Computed values

| Compound | System | Theory | Remark | Result |
|---|---|---|---|---|
| adsorbate-free Cu(111) surface | ordered monolayer of the amine C4H11N (R-NH2 → RNH2*, R = butyl), 5.21 molecules per nm², 2 per cell | r2SCAN+rVV10 on rev-vdW-DF2 geometries | this kind of calculation missed its lab check; such changes were mostly too negative; not every molecule is bonded to the surface | work function shift ΔΦ on coating -2.15 eV |
| bare Mo(110) | ordered monolayer of the phosphonic acid C8H19O3P (R-PO(OH)2 → RPO3* + H2, R = octyl), 3.58 molecules per nm², 1 per cell | r2SCAN+rVV10 on rev-vdW-DF2 geometries | this kind of calculation missed its lab check; such changes were mostly too negative | work function shift ΔΦ on coating -1.91 eV |
| (-111) face of bare monoclinic HfO2 | ordered monolayer of the thiol C6H5F9S (R-SH → RS* + H*, R = 1H,1H,2H,2H-perfluorohexyl, H* on a surface anion), 3.44 molecules per nm², 3 per cell | optB88-vdW on rev-vdW-DF2 geometries | this kind of calculation missed its lab check; such changes were mostly too negative; protons moved, so the layer isn't quite the equation's product | work function shift ΔΦ on coating (vacuum-level step, excluding band bending) 0.16 eV |
| adsorbate-free W(110) surface | ordered monolayer of the phosphonic acid C12H24F3O3P (R-PO(OH)2 → RPO3H* + ½ H2, R = 12,12,12-trifluorododecyl), 4.04 molecules per nm², 2 per cell | rev-vdW-DF2 | this kind of calculation missed its lab check; such changes were mostly too negative | work function shift ΔΦ on coating -1.82 eV |